Calculated properties

Within DD-RSH-CAM, interstitial Cl in ferroelectric LiTaO3 (R3c) (remark: the guest may have taken a host atom's site) is found to have a d_min(Cl–O), q = +5 of 1.48 angstrom.